DFT results

r2SCAN run on amorphous InGaZnO4 of low density (5.24 g/cm³), O atom (bonded to 2 In and 1 Ga; 3.84 Å from the defect) at an O vacancy holding one H (charge -1; as H on metal; the missing O was bonded to 1 In, 1 Ga and 1 Zn; nearest metals Zn at 1.6 Å, Ga at 2.1 Å, In at 2.7 Å, In at 3.6 Å and In at 3.7 Å) (remark: not checked against measurements; a learned potential made the glass; metals trap two of the electrons, and in HSE06 such forms are almost never as stable as charge +1; includes a lasting rearrangement of the glass; without the cell's charged background, about 0.2 eV higher per unit of positive charge; with the core hole its sign may differ) finished: initial-state O 1s binding-energy shift (relative to its element's mean in the defect-free film) = -0.30 eV, initial-state O 1s binding-energy shift (relative to the same atom without the defect) = 0.14 eV